crystal & symmetry & case & theory & remark & result \\
\hline
trigonal AlCoIr2(11-20) & P3m1 & 6.8 Å thick & r2SCAN & doubtful & work function 4.46 eV \\
tetragonal BiCa2F(001) & P4/nmm & 8.8 Å thick & HSEsol+SOC & doubtful: it includes the strain energy of another functional's geometry & surface energy 0.49 J/m² \\
Ir2Co2NiAl5 & - & (110) film, about 8 Å thick ({101} on the underlying tetragonal axes), with Si for the outermost Al & HSE06 & - & work function 4.62 eV \\
L10 PtV(101) & - & 15.4 Å thick & LDA & - & work function 5.13 eV \\
tetragonal GaLa5Se4(100) & I4/m & 19.2 Å thick & MACE-MPA-0 (machine-learned potential) & - & surface energy 0.78 J/m² \\
SrGaN & P4/nmm & (100) surface, 13.2 Å film & PBEsol & - & density of states within about 0.2 eV of the Fermi level 0.147 states/eV per atom \\
monoclinic Ca2Ge3O8(110) & C2/m & 5.1 Å thick & r2SCAN & - & electron affinity 3.44 eV \\
Zr8C3N2 & C2/m & - & HSE06 & - & density of states within about 0.4 eV of the Fermi level 0.323 states/eV per atom \\